With r2SCAN molecular dynamics, we obtain for one impact of a neutral 5 eV Cl atom on Si(100)-(2×1) with Br-saturated dimers (1 Br on each dimer Si) (normal incidence at 0 K, aimed 0.1 Å off the highest Si, the path missing an Br 2.1 Å above the top by 0.77 Å and a top-level Si by 0.10 Å, z measured downward from the host's highest atom, negative above it) (remark: one trajectory, not a mean) a depth of the projectile (at 1.3 fs) of -5.88 Å, a depth of the projectile (at 13 fs) of -5.25 Å, a depth of the projectile (at 24.7 fs) of -4.62 Å, a depth of the projectile (at 36.7 fs) of -4.00 Å, a depth of the projectile (at 45.6 fs) of -3.66 Å and a depth of the projectile (at 57.5 fs) of -3.56 Å.
Calculations on one impact of a neutral 35 eV Ar atom on reconstructed F-terminated amorphous Al2O3 (incident along the normal, aimed at a point 0.1 Å from the middle of the widest gap between the top atoms, trajectory axis 0.39 Å from Al sitting 1.4 Å below the top and 1.55 Å from O sitting 0.9 Å below the top, slab temperature 0 K, depth below the host's uppermost atom (above it counts as negative)) with r2SCAN molecular dynamics (remark: one trajectory, not a mean; a learned potential made the glass) yield a depth of the projectile (at 64.6 fs) of 0.02 Å, a depth of the projectile (at 107 fs) of -0.83 Å, a depth of the projectile (at 147.3 fs) of -1.79 Å, a depth of the projectile (at 168.3 fs) of -2.31 Å and a depth of the projectile (at 207.4 fs) of -3.33 Å.
Calculations on one impact of a neutral 25 eV Ar atom on initially bare W(110), after adding 14.2 F per nm² (incident along the normal, aimed at a point 0.1 Å from the highest atom, which is F, on a line that passes 0.08 Å from F 1.6 Å above the top and 1.37 Å from W at the top, slab at 0 K, depths below the host's highest atom, negative above it) with r2SCAN molecular dynamics (remark: one trajectory, not a mean) yield a depth of the projectile (at 79.3 fs) of -2.72 Å, a depth of the projectile (at 106.2 fs) of -3.17 Å, a depth of the projectile (at 132.3 fs) of -3.67 Å and a depth of the projectile (at 158.2 fs) of -4.18 Å.
Calculations on one impact of a neutral 50 eV Ar atom on Si0.5Ge0.5(100)-(2×1):Cl surface with one Cl bonded to each dimer atom (75° off-normal incidence, trajectory 1.85 Å from Cl sitting 1.9 Å above the top and 1.08 Å from Cl sitting 2.0 Å above the top, 0 K substrate, depths referenced to the uppermost host atom, positive downward, negative above it) with r2SCAN molecular dynamics (remark: one trajectory, not a mean) yield a depth of the projectile (at 180.9 fs) of -5.74 Å.
Calculations on one impact of a neutral 25 eV Ar atom on amorphous SiO2 with 2.1 OSiMe3 and 2.1 OH groups per nm² (along the normal, aimed 0.1 Å from the highest Si atom, closest distance of the line 1.55 Å to H 1.8 Å above the top and 1.67 Å to H 1.9 Å above the top, with the slab at 0 K, depths taken from the host's highest atom, positive beneath, negative above) with r2SCAN molecular dynamics (remark: one trajectory, not a mean; a learned potential made the glass) yield a depth of the projectile (at 1.2 fs) of -4.37 Å, a depth of the projectile (at 7.1 fs) of -3.72 Å, a depth of the projectile (at 13 fs) of -3.07 Å, a depth of the projectile (at 19 fs) of -2.44 Å, a depth of the projectile (at 26.7 fs) of -1.74 Å and a depth of the projectile (at 31.1 fs) of -1.45 Å.